Computed values

breithauptite (NiSb) in P63/mmc, (10-11) top surface, current along [-12-10], single crystal with fully diffuse surfaces
functional: r2SCAN + a Boltzmann size-effect model
remark: not checked against measurements; its bulk resistivity comes from a calculation that missed its lab check
film resistivity ρ at t = 5 nm, T = 295 K: 17.6 micro-ohm cm
film resistivity ρ at t = 10 nm, T = 295 K: 12.9 micro-ohm cm
film resistivity ρ at t = 20 nm, T = 295 K: 10.3 micro-ohm cm

amorphous Al2O3 with 7.2 OH per nm², reaction benzotriazole → C6H4N3* + H* (by N-H scission), 1.11 nm² cell
functional: HSE06-D3(BJ)//r2SCAN+rVV10
remark: r2SCAN+rVV10 missed its lab check on barriers; a higher saddle may lie on the way; one patch of a glass that a learned potential made; other bonds change too; the slab has a lower form
ΔE‡ relative to the separated reactants: -1.02 eV

amorphous Ga-Zn-O with Ga:Zn = 1:1, Zn atom (neighbours O at 1.93, 2.00 and 2.01 Å; H at 1.69 and 2.09 Å; nearest metal Ga at 3.11 Å; 1.69 Å from the defect) at an O vacancy holding two H (charge 0; as two H on metals; the missing O was bonded to 2 Ga and 1 Zn; nearest metals Ga at 1.8 Å, Zn at 1.9 Å, Ga at 2.2 Å, Zn at 3.2 Å and Ga at 3.2 Å)
functional: r²SCAN
remark: such values missed their lab check; a learned potential made the glass
C_Q(⁶⁷Zn): -11.1 MHz
asymmetry ηQ of the quadrupole coupling tensor: 0.22

Al(C₂H₅)I* dissociation to AlI* + C₂H₅* on Al₃Ta(110)-Al
functional: harmonic transition-state theory on r2SCAN+rVV10//rev-vdW-DF2
remark: the same calculation in rev-vdW-DF2 missed its lab check on barriers; the surface itself rearranges; the saddle has no imaginary mode on a rigid slab
log10 kb (s⁻¹ per site, unit coverages) at 300 °C: 10.9

diamond (carbon), Fe interstitial defect (Feᵢ), neutral defect with 2 unpaired electrons, concentration 1 × 10²⁰ cm⁻³
functional: PBEsol (partly with r2SCAN force constants) + T-matrix and Boltzmann transport
remark: the same calculation in r2SCAN missed its lab check; leaves out scattering by the defect's spin or reorientation; from a small supercell, whose images affect the defect strongly
average inverse relaxation time for phonon-defect scattering at 4 THz (force-constant change ΔK only): 1.9 ns⁻¹
average inverse relaxation time for phonon-defect scattering at 6 THz (force-constant change ΔK only): 13 ns⁻¹
average inverse relaxation time for phonon-defect scattering at 8 THz (force-constant change ΔK only): 66 ns⁻¹
average inverse relaxation time for phonon-defect scattering at 12 THz (force-constant change ΔK only): 270 ns⁻¹
average inverse relaxation time for phonon-defect scattering at 16 THz (force-constant change ΔK only): 210 ns⁻¹
average inverse relaxation time for phonon-defect scattering at 24 THz (force-constant change ΔK only): 190 ns⁻¹

the product complex of the gas-phase ligand exchange RuF5 + AlH3 → RuHF4 + AlH2F, quartet
functional: PW6B95-D3(BJ)//ωB97X-D3(BJ) (ωB97X-V for some structures)
remark: not checked against measurements; a structure keeps a stray imaginary mode
ΔH(298 K) relative to separated reactants: -444.9 kJ mol⁻¹

cyclo[CCCHCHCH]* → CHCHCCCH* on the Co/Si-terminated (100) surface of CoSi
functional: rev-vdW-DF2
remark: not checked against measurements
reaction energy for separately adsorbed reactants and products: 0.08 eV

a-TiO₂ surface terminated by OH (4.1 nm⁻²), with Ru(dmbd)(CO)₂ chemisorbed through loss of CO from Ru(dmbd)(CO)₃, reaction Ru(dmbd)(CO)2* + H2 → Ru(dmbd)(CO)2(H2) (which leaves the surface), supercell area 1.46 nm², p_gas = 10 Pa
functional: transition-state theory on r2SCAN+rVV10
remark: not checked against measurements; one patch of a glass that a learned potential made
log10 of net reaction events per site per second at 150 °C, disregarding competing reactions: -1.0
log10 of net reaction events per site per second at 250 °C, disregarding competing reactions: 0.0
log10 of net reaction events per site per second at 350 °C, disregarding competing reactions: 0.7
log10 of net reaction events per site per second at 450 °C, disregarding competing reactions: 1.2

amorphous SiO2 with 4.1 Si-CH3 per nm², C atom (bonded to 2 H, C and Al; one of 3 alike) of intact adsorbed AlEt3, coverage 0.69 per nm²
functional: r2SCAN on r2SCAN+rVV10 geometries
remark: one small patch, and a learned potential made the glass; at best metastable, as a reacted form is lower
ground-state Bader charge of C: -0.59 e
Bader charge of C with the core hole (hole charge included): -1.30 e
number of electrons gained by the adsorbate on core-hole formation from Bader analysis, which overestimates the charge transfer: 0.07
spread of the C 1s initial-state shifts across like atoms (highest minus lowest): 0.23 eV

gas-phase reaction Al(CH2CHCH2)I2 → Al(CH2CHCH)I + HI
functional: ωB97M(2)//PBE0-D3(BJ)
remark: the same calculation in ωB97M-V missed its lab check on main-group barriers; the saddle lies below the separated products
ΔH‡(298 K), single step: 219.3 kJ mol⁻¹

NiSi(010) (clean surface, Pnma indexing, b = shortest axis), surface Ni atom (bonded to 4 Si, and to C of the adsorbate; level with the adsorbate-free surface's top heavy atom) beside reacted CF2 (split into CF (on Ni and Si) and F (on Si)), 0.89 nm⁻² coverage
functional: RPBE ΔSCF on r2SCAN+rVV10 geometries
remark: its lab check passed, but had no case like this; the thin slab distorts; the surface is metastable, as it has a lower form; its calibration, in a metal, may not carry over; other products may be lower
Ni 2p3/2 binding energy (referenced to the Fermi level, calibrated to one measured line): 852.98 eV

clean (001)-oriented monoclinic HfO₂ surface, N atom (bonded to 2 C, and to Hf of the surface) of intact adsorbed pyridine, 0.95 nm⁻² coverage
functional: r2SCAN+rVV10
remark: the surface is metastable, as it has a lower form; a bond of the surface opens
minimum bond distance r_min(N–C): 1.34 Å
largest bond length d(N–C): 1.35 Å
distance from adsorbate N to the bonded surface Hf atom: 2.28 Å
height above the topmost non-hydrogen atom of the adsorbate-free surface: 1.1 Å

gas-phase dissociative ionization e⁻ + Ti(vinyl)4 → Ti(vinyl)3 + C2H3⁺ + 2 e⁻
functional: PBE0-D3(BJ)//ωB97X-D3(BJ)
remark: not checked against measurements
0 K thermochemical limit for the reaction: 11.24 eV

Nb(SH)₃⁻ (rearranged structure) + SH product channel of electron attachment to Nb(SH)₄ in the gas phase
functional: ωB97M-V//ωB97X-D3(BJ)
remark: not checked against measurements
0 K thermochemical limit for the reaction: 0.28 eV

Ga-substituted Al₀.₇₅Sc₀.₂₅N in the layered hexagonal phase, kept flat, with Ga at 8.33% cation-site occupancy, εxx = εyy = -3% referred to the wurtzite phase's (0001) plane, one SQS realization, Al₃₂Sc₁₂Ga₄N₄₈
functional: HSE06 on r2SCAN+rVV10 geometries
remark: this method missed its lab check
computed E_gap (counting any defect levels): 3.2 eV

neutral hydrolysis of the Si–C bond of the SiC or SiCO model cluster Si(OH)₃-CH₂SiH₃ in water, associative pathway in pure water, 3 extra explicit H2O
functional: ωB97M-V/C-PCM//B3LYP-D4
remark: this method missed its lab check; in ωB97M-V/SMD it lies below a neighboring minimum, so is no barrier from that side
free energy of activation from the separated reactants to the first transition state at 25 °C (Si–O bond formation with 2 hydrogen transfers): 117.2 kJ mol⁻¹